HSE06 run on Rh2Ni3(001) surface (Immm), 12.8-Å-thick slab finished: work function = 4.44 eV
LDA run on Y4AuCu2Zn (R-3m), (10-10) surface, 7.1 Å film finished: work function = 3.36 eV
vdW-DF run on Pt3Cu4(11-20) surface (R3m), 6.7-Å-thick slab finished: work function = 4.53 eV
r²SCAN run on bcc Ta(001) surface, 4.9-Å-thick slab finished: work function = 3.72 eV; vs experiment: work function 4.15 eV (single crystal, (001) face)